First-principles data

Calculations on Mg2Cd2ZnS5 [Cm] with r²SCAN yield a density of 3.600 g/cm³, a mean distance to the nearest neighbour of 2.423 Å, a lattice constant a of 13.34 Å, a lattice constant b of 4.014 Å, a lattice constant c of 9.867 Å and a β of the conventional cell of 119.4 °.